Task: estimate the HSEsol+SOC result for V3Nb3Ir2 (R32).
Answer: theoretical bandgap 0.00 eV

Q: What does PET-OMat-S (machine-learned potential) give for TaNiB4 (#65) (remark: without LO-TO splitting)?
A: The maximum zone-center phonon frequency (no LO-TO splitting) is 1046 cm-1.

Q: What does DFT-r2SCAN give for RuIrNi2Al4 (#25)?
A: The unit cell dimension a is 2.984 Å, the b-axis length is 4.112 Å, the unit cell dimension c is 8.220 Å, the crystal density is 8.540 g/cc and the average nearest-neighbour interatomic distance is 2.504 Å.

Task: estimate the DFT-r2SCAN result for Li2CoSnS4 (I-42m).
Answer: electron band mass 0.92 m0